Simulation summary

* bare Ru(0001) surface, surface Ru atom (bonded to 9 Ru, and to 2 C and Co of the adsorbate; 0.1 Å above the adsorbate-free surface's top heavy atom; one of 2 alike) beside intact adsorbed dicobalt hexacarbonyl tert-butylacetylene, surface coverage 0.63 nm⁻²: r²SCAN ΔSCF on r²SCAN+rVV10 geometries (remark: its lab check passed, but had no case like this; partly dissociated, with a bond stretched by over 18%) BE(Ru 3d5/2) relative to the Fermi edge with single-line experimental calibration 279.84 eV, Ru 3d5/2 binding energy shift relative to the substrate peak -0.16 eV, initial-state contribution to the Ru 3d5/2 core-level shift relative to the substrate peak -0.19 eV, Ru 3d5/2 final-state shift vs. the substrate line 0.03 eV